DFT results

With r2SCAN, we obtain for the In1 Pt2 Sn3 Sr2 (0 1 0) surface (Cm, monoclinic) (8.9 Å thick) a near-Fermi-level density of states (DOS, window half-width ≈ 0.2 eV) of 0.410 states/eV per atom.
Calculations on the Pd4 Te1 (1 1 0) surface (P-421c, tetragonal) (3.8 Å thick) with HSE06 yield a near-Fermi-level density of states (DOS, window half-width ≈ 0.2 eV) of 0.478 states/eV per atom.